Calculated properties

SiH3OCH(CH2N(CH3)2)(CH3) adsorbed on the Cu(111) surface was studied in optB88-vdW//rev-vdW-DF2 (remark: the same calculation in rev-vdW-DF2 missed its lab check; some starts fell apart, so it may be short-lived), where its adsorption energy E_ads (negative = bound) equals -0.75 eV and its formation energy with gas-phase CH4, NH3, H2O, SiH4 and H2 molecules as reference equals 2.98 eV.